Computed values

ordered W$_{0.5}$Mo$_{0.5}$O$_{3}$ in P4/nmm, No. 129 | PET-MAD-S 1.6 (machine-learned potential) | atomic volume 14.1 A^3/atom
LiWO3 in R-3c | SevenNet-l3i5 (machine-learned potential) | atomic volume 11.0 A^3/atom